When La2Ga3AlN6 [P1] is calculated with r2SCAN, of the electrons alone, at long wavelengths, the optical anisotropy Δn is 0.089 and the refractive index (RI) is 2.476.
We ran r2SCAN, of the electrons alone, at long wavelengths on SiO2 [Pna21, orthorhombic] and found that its optical anisotropy Δn is 0.003 and its refractive index (RI) is 1.467. Experimentally, SiO2 (amorphous, fused silica) has a refractive index of 1.484 (at 313.2 nm). Experimentally, SiO2 (phase not stated) has a size of the birefringence of 0.009.